crystal, space group, case, theory, remark, result
monoclinic IGZO (InGaZnO4), "P2/m, No. 10", "Sn at the Ga position paired with an O-site vacancy, atomically ordered alloy", PBE0, -, binding energy (positive if they attract) (Sn_Ga(+1) + v_O(+2) → Sn_Ga–v_O(+3)) -1.63 eV; binding energy (positive if they attract) (Sn_Ga(+1) + v_O(0) → Sn_Ga–v_O(+1)) 1.22 eV
monoclinic gallium oxide, -, Ti at the Ga position paired with interstitial O, HSE06, -, binding energy (positive if they attract) (Ti_Ga(+1) + O_i(+1) → Ti_Ga–O_i(+2)) -0.50 eV; binding energy (positive if they attract) (Ti_Ga(+1) + O_i(0) → Ti_Ga–O_i(+1)) 0.25 eV; binding energy (positive if they attract) (Ti_Ga(+1) + O_i(-2) → Ti_Ga–O_i(-1)) 1.95 eV
4H-SiC, P63mc, Be on Si's site next to Mg on Si's site, HSE06, Be_Si–Mg_Si(-4) may not be converged, binding energy (positive if they attract) (Fermi level at the conduction band's bottom) -1.85 eV
zircon-type ZrSiO4, -, Al at the Si position paired with N at the O position, HSE06, Al_Si–N_O(+6) has rearranged away from the named sites; Al_Si–N_O(+6) may not be converged; N_O(+5) can rearrange into a lower defect; N_O(+5) may not be converged; the host may rearrange around N_O(+5), binding energy (positive if they attract) (Al_Si(+1) + N_O(+5) → Al_Si–N_O(+6)) 5.52 eV
Si2N2O, Cmc21, N on O's site next to a vacancy of O, r2SCAN, -, binding energy (positive if they attract) (N_O(0) + v_O(+2) → N_O–v_O(+2)) 0.08 eV; binding energy (positive if they attract) (N_O(0) + v_O(+1) → N_O–v_O(+1)) 0.71 eV; binding energy (positive if they attract) (N_O(0) + v_O(0) → N_O–v_O(0)) 0.00 eV; binding energy (positive if they attract) (N_O(-1) + v_O(0) → N_O–v_O(-1)) 0.03 eV; binding energy (positive if they attract) (N_O(-1) + v_O(-1) → N_O–v_O(-2)) -0.46 eV
monoclinic zirconia, "P21/c, No. 14", Sc at the Zr position paired with Y at the Zr position, HSE06, the host may rearrange around Sc_Zr–Y_Zr(0), binding energy (positive if they attract) (Sc_Zr(0) + Y_Zr(0) → Sc_Zr–Y_Zr(0)) 1.36 eV
cubic BAs, F-43m, C on As's site next to interstitial H, HSE06, -, binding energy (positive if they attract) (Fermi level at the valence band's top) 1.93 eV; binding energy (positive if they attract) (Fermi level at mid-gap) 1.65 eV; binding energy (positive if they attract) (Fermi level at the conduction band's bottom) 0.52 eV; binding energy (positive if they attract) (between neutral defects) 2.56 eV
bixbyite indium oxide, -, C at the O position paired with Sn at the In position, HSE06, C_O–Sn_In(+5) may not be converged; the host may rearrange around C_O(+4), binding energy (positive if they attract) (C_O(+4) + Sn_In(+1) → C_O–Sn_In(+5)) -0.76 eV
aluminum nitride (AlN), -, Ga at the Al position paired with Ge at the Al position, r2SCAN, -, binding energy (positive if they attract) (Ga_Al(0) + Ge_Al(+1) → Ga_Al–Ge_Al(+1)) 0.02 eV; binding energy (positive if they attract) (Ga_Al(0) + Ge_Al(-1) → Ga_Al–Ge_Al(-1)) 0.02 eV
monoclinic hafnium oxide, -, Lu at the Hf position paired with N at the O position, PBE0, the host may rearrange around Lu_Hf–N_O(+5); Lu_Hf–N_O(+5) may not be converged; N_O(+5) may not be converged, binding energy (positive if they attract) (Lu_Hf(0) + N_O(+5) → Lu_Hf–N_O(+5)) 1.23 eV
indium phosphide (InP), -, Mg at the In position paired with Si at the In position, r2SCAN, -, binding energy (positive if they attract) (Mg_In(-1) + Si_In(+1) → Mg_In–Si_In(0)) 0.31 eV
corundum (alumina), -, Ge at the Al position paired with Ti at the Al position, r2SCAN, some electrons of Ge_Al–Ti_Al(-3) may be the host's own, binding energy (positive if they attract) (Ge_Al(-2) + Ti_Al(-1) → Ge_Al–Ti_Al(-3)) -0.17 eV
α-quartz SiO2, P3221, N on O's site next to interstitial F, PBE0, N_O–F_i can rearrange into a lower defect; F_i can rearrange into a lower defect, binding energy (positive if they attract) (N_O(+1) + F_i(0) → N_O–F_i(+1)) 3.06 eV; binding energy (positive if they attract) (N_O(0) + F_i(0) → N_O–F_i(0)) 2.69 eV; binding energy (positive if they attract) (N_O(0) + F_i(-1) → N_O–F_i(-1)) 0.22 eV; binding energy (positive if they attract) (N_O(-1) + F_i(-1) → N_O–F_i(-2)) -1.09 eV
hexagonal lanthanum oxide, "P-3m1, No. 164", Hf at the La position paired with H in an interstitial position, HSE06, -, binding energy (positive if they attract) (Fermi level at the host's own trapped hole's level) 0.40 eV; binding energy (positive if they attract) (Fermi level at mid-gap) 0.40 eV
zinc oxide (ZnO), -, F at the O position paired with Na at the Zn position, HSE06, a level of Na_Zn may be missing, binding energy (positive if they attract) (Fermi level at the valence band's top) 0.95 eV; binding energy (positive if they attract) (Fermi level at mid-gap) 0.95 eV; binding energy (positive if they attract) (Fermi level at the conduction band's bottom) 0.95 eV; binding energy (positive if they attract) (between neutral defects) 3.48 eV
zircon-type hafnium silicate, -, B at the Si position paired with P at the Si position, r2SCAN, some electrons of B_Si–P_Si(-4) may be the host's own; B_Si–P_Si(-4) may not be converged; some electrons of P_Si(-3) may be the host's own, binding energy (positive if they attract) (B_Si(-1) + P_Si(-3) → B_Si–P_Si(-4)) -0.53 eV
rhombohedral perovskite lanthanum aluminate, -, Al-site vacancy paired with H in an interstitial position, HSE06, the host may rearrange around v_Al–H_i(0); the host may rearrange around v_Al(-1), binding energy (positive if they attract) (v_Al(-1) + H_i(+1) → v_Al–H_i(0)) 2.10 eV
gallium arsenide (GaAs), -, Be at the Ga position paired with Be at the Ga position, HSE06, -, binding energy (positive if they attract) (Fermi level at the valence band's top) -0.32 eV; binding energy (positive if they attract) (Fermi level at mid-gap) -0.32 eV; binding energy (positive if they attract) (Fermi level at the conduction band's bottom) -0.32 eV; binding energy (positive if they attract) (between neutral defects) -0.32 eV
alpha-quartz germanium dioxide, "P3121, No. 152", N at the O position paired with Y at the Ge position, r2SCAN, N_O–Y_Ge can rearrange into a lower defect; the host may rearrange around N_O–Y_Ge(+1); Y_Ge can rearrange into a lower defect, binding energy (positive if they attract) (N_O(+1) + Y_Ge(0) → N_O–Y_Ge(+1)) 2.54 eV
monoclinic HZO (HfZrO4), "Pc, No. 7", "Si at the Hf position paired with interstitial O, atomically ordered alloy", r2SCAN, the host may rearrange around O_i(+2), binding energy (positive if they attract) (Si_Hf(0) + O_i(+2) → Si_Hf–O_i(+2)) 1.45 eV
β-silicon nitride, "P63/m, No. 176", Ge at the Si position paired with O in an interstitial position, HSE06, -, binding energy (positive if they attract) (Ge_Si(0) + O_i(0) → Ge_Si–O_i(0)) 0.01 eV
silicon (Si), -, Sn substitutional paired with Cr in an interstitial position, r2SCAN, -, binding energy (positive if they attract) (Sn_Si(0) + Cr_i(+1) → Sn_Si–Cr_i(+1)) 0.04 eV
cubic Y2O3, Ia-3, Ca on Y's site next to interstitial H, r2SCAN, -, binding energy (positive if they attract) (Ca_Y(-1) + H_i(+1) → Ca_Y–H_i(0)) 0.47 eV; binding energy (positive if they attract) (Ca_Y(-1) + H_i(-1) → Ca_Y–H_i(-2)) -0.28 eV
germanium (Ge), -, In substitutional paired with a S substitutional, HSE06, a level of In_Ge–S_Ge(-1) may be missing, binding energy (positive if they attract) (Fermi level at the conduction band's bottom) 0.78 eV
magnesium oxide (MgO), -, Mg-site vacancy paired with a Mg-site vacancy, r2SCAN, v_Mg–v_Mg(-4) may not be converged, binding energy (positive if they attract) (v_Mg(-2) + v_Mg(-2) → v_Mg–v_Mg(-4)) -1.83 eV
2H-WSe2, P63/mmc, O on Se's site next to O on Se's site, HSE06, -, binding energy (positive if they attract) (O_Se(0) + O_Se(0) → O_Se–O_Se(0)) 0.33 eV